Calculated properties

Task: estimate the r2SCAN+rVV10 with HSE06 band edges result for the LaAsTe (100) (Pnma)/SiGe (110) (F4̄3m) interface (remark: this method missed its lab check).
Answer: valence band lineup (film measured from the substrate) 0.05 eV

Q: What does r2SCAN+rVV10 give for Sr2CaAuN [P4/mmm]?
A: The main component Vzz of the EFG tensor at Au is 7.59 ×10²¹ V/m², the (Vxx − Vyy)/Vzz at the Au site is 0.00, the Au quadrupolar coupling constant CQ (absolute value) is 100 MHz and the highest ν_NQR(Au) is 50.2 MHz.